First-principles data

amorphous mixed oxide of indium, gallium and zinc in the atomic proportions 4:1:1, O atom (bonded to 1 In and 2 Ga; to 1 In and 3 Ga without the defect; 3.85 Å from the defect) at interstitial H (charge -1; as a hydroxyl; nearest metals In at 2.6 Å, In at 2.6 Å, In at 2.7 Å, Ga at 3.1 Å and In at 3.1 Å) | HSE06 on r2SCAN geometries (remark: such values missed their lab check; a learned potential made the glass; metals trap two of the electrons, and in HSE06 such forms are almost never as stable as charge +1; includes a lasting rearrangement of the glass) | ¹⁷O C_Q: 5.30 MHz
amorphous oxide of In and Ga in the atomic ratio 1:5, O atom (bonded to 3 Ga; 3.78 Å from the defect) at an O vacancy (charge +2; the missing O was bonded to 3 Ga; nearest metals Ga at 1.4 Å, Ga at 2.2 Å, Ga at 2.4 Å, Ga at 3.4 Å and Ga at 3.5 Å) | r²SCAN (remark: such values missed their lab check; a learned potential made the glass; the structure isn't a minimum in HSE06; includes a lasting rearrangement of the glass) | ¹⁷O C_Q: 5.34 MHz | asymmetry η_Q of the quadrupole coupling tensor: 0.58
amorphous oxide of In and Ga in the atomic ratio 1:2, O atom (bonded to 1 In and 2 Ga at 1.85 to 2.05 Å), pristine, quenched model 4 | HSE06 on r2SCAN geometries (remark: such values missed their lab check; a learned potential made the glass) | ¹⁷O C_Q: 5.44 MHz
amorphous oxide of Ga and Zn in the atomic ratio 2:1, O atom (bonded to 2 Ga and 1 Zn; 3.12 Å from the defect) at interstitial H (charge +1; as a hydroxyl; nearest metals Ga at 2.5 Å, Zn at 2.6 Å, Ga at 3.2 Å, Zn at 3.3 Å and Ga at 3.3 Å) | LAK on r2SCAN geometries (remark: such values missed their lab check; a learned potential made the glass; includes a lasting rearrangement of the glass) | ¹⁷O C_Q: 5.27 MHz